Computed values

* gaseous GeBrI2⁺, singlet, cation of: bromodiiodogermyl radical: ωB97X-D3(BJ) Ge–Br interatomic distance 2.204 Å, r(Ge-I) (center to ligand) 2.382 Å, ∠Br–Ge–I 119 degrees, angle I-Ge-I 123 degrees
* gaseous GeBr2I⁺, singlet, cation of: dibromoiodogermyl radical: ωB97X-D3(BJ) r(Ge-Br) (center to ligand) 2.196 Å, Ge–I interatomic distance 2.376 Å, angle Br-Ge-Br 117 degrees, ∠Br–Ge–I 121 degrees